r2SCAN ΔSCF on r2SCAN+rVV10 geometries predicts that a C atom (in C5CrO5; bonded to O and Cr; C-O 1.15 Å, C-Cr 1.83 Å) of the adsorbed product of the step Cr(CO)6 → Cr(CO)5* + CO on α-cristobalite SiO$_2$(101) with 4.9 Q³ silanols/nm² (surface coverage 0.61 nm⁻²) (remark: its lab check passed, but had no case like this; the product may have lower forms; less sure, as electrons probably drifted into a level that the hole pulls down) has a BE(C 1s) relative to E$_{vac}$ of the surface prior to adsorption (single-line experimental calibration) of 291.97 eV.
PBEsol ΔSCF on r2SCAN+rVV10 geometries gives a C atom (in C2H6N; bonded to 3 H and N; one of 2 alike) of the adsorbed product of the step Zr(NMe2)4 → Zr(NMe2)3* + NMe2* on clean monoclinic HfO$_2$(-111) slab (surface coverage 0.76 nm⁻²) (remark: its lab check passed, but had no case like this; the product may have lower forms) a BE(C 1s) relative to E$_{vac}$ of the surface prior to adsorption (single-line experimental calibration) of 289.91 eV.
PBEsol ΔSCF on r2SCAN+rVV10 geometries predicts that a C atom (bonded to 3 H and N; C-N 1.47 Å; one of 2 alike) of intact adsorbed Sn(NMe2)4 on F–Si(100)(2×1) with one Si–F bond per dimer atom (surface coverage 0.85 nm⁻²) (remark: its lab check passed, but had no case like this; at best metastable, as a reacted form is lower) has a BE(C 1s) relative to E$_{vac}$ of the surface prior to adsorption (single-line experimental calibration) of 291.56 eV.
PBEsol ΔSCF on r2SCAN+rVV10 geometries predicts that a C atom (in CF2; bonded to 2 F, and to 2 Ta of the surface) of reacted CF3 (split into CF2 (on Ta) and F (on Ta)) on clean cubic TaN(100) in a distorted geometry (surface coverage 0.65 nm⁻²) (remark: its lab check passed, but had no case like this; the thin slab distorts; the surface is metastable, as it has a lower form; the slab is probably too thin, so it may be 0.4 eV off; other products may be lower) has a C 1s BE (vs. E$_F$, one-point calibration to experiment) of 286.08 eV.